{"compound": "zinc-blende InP", "space_group": "F-43m", "system": "S on P's site next to a vacancy of In, charge -2, atom: S with 3 In at 2.55 Å, part of the defect", "method": "DFT-r2SCAN", "QTAIM atomic charge of S in the ground state [e]": -0.81}
{"compound": "tungstenite (tungsten(IV) sulfide)", "space_group": "P6₃/mmc, No. 194", "system": "Cl–Mo defect pair (Cl_S–Mo_W), 2H, expt. lattice, +1 charge state", "method": "DFT-r2SCAN", "average net Bader charge of 2 sulfur atoms at a distance of 4.6 Å from the defect centre [e]": -0.65}
{"compound": "bare β-Ga2O3(010)", "system": "S atom (bonded to H and C, and to Ga of the surface; donating an H bond to O) of intact adsorbed EtSH, coverage 0.73 per nm²", "method": "r2SCAN on r2SCAN+rVV10 geometries", "remark": "the surface is metastable, as it has a lower form; at best metastable, as a reacted form is lower", "atoms-in-molecules (AIM) charge on S in the ground state [e]": -0.16, "QTAIM charge of S in the presence of the core hole, including the hole's charge [e]": -0.15, "adsorbate's uptake of Bader electrons in response to core ionisation (overstates the charge transfer)": 0.33}
{"compound": "molybdenite (molybdenum(IV) sulfide)", "space_group": "P6₃/mmc, No. 194", "system": "O–Ta defect pair (O_S–Ta_Mo), 2H, expt. lattice, -1 charge state", "method": "DFT-r2SCAN", "net Bader charge of one sulfur atom located 2.4 Å from the centre of the defect [e]": -0.71, "average net Bader charge of 2 molybdenum atoms at a distance of 2.4 Å from the defect centre [e]": 1.35, "average net Bader charge of 2 sulfur atoms at a distance of 2.7 Å from the defect centre [e]": -0.73, "average net Bader charge of 2 sulfur atoms at a distance of 3.2 Å from the defect centre [e]": -0.73, "average net Bader charge of 2 molybdenum atoms at a distance of 3.4 Å from the defect centre [e]": 1.23, "average net Bader charge of 2 sulfur atoms at a distance of 3.4 Å from the defect centre [e]": -0.65}